Calculated properties

According to r2SCAN, In6Ba4O13 (001) (Iba2) (remark: perhaps lowered by a distortion) has a surface energy σ of 1.06 J/m². At the r2SCAN level, Al11InO17 (0001) (P6_3/mmc) shows a surface energy σ of 1.09 J/m². At the r2SCAN+rVV10 level, CaGe2As2 (01-18) (R-3m) shows a surface energy σ of 0.58 J/m². At the r2SCAN level, ZnRb2SiTe4 (110) (I-42m) shows a surface energy σ of 0.17 J/m². According to r2SCAN, rock-salt CrN (001) (Fm-3m) has a surface energy σ of 1.77 J/m². According to r2SCAN, PtLa (111) (Cmcm) has a surface energy σ of 0.89 J/m². At the r2SCAN+rVV10 level, AuPtTe4 (0001) (P-3m1) shows a surface energy σ of 0.29 J/m². According to r2SCAN+rVV10, Bi2Ba4Te (301) (I-42d) has a surface energy σ of 0.64 J/m². At the r2SCAN level, Y2Lu2C3 (301) (I2_13) (remark: may be polar) shows a surface energy σ of 1.54 J/m². At the r2SCAN level, ScYLiNaSeS3 (0001) (R3m) (remark: may be polar) shows a surface energy σ of 1.25 J/m². According to r2SCAN+rVV10, r-BN (0001) (R3m) has a surface energy σ of 0.21 J/m². According to PBEsol, the (112) surface of NbRuB2 (Pmc21) has a surface energy σ of 2.60 J/m².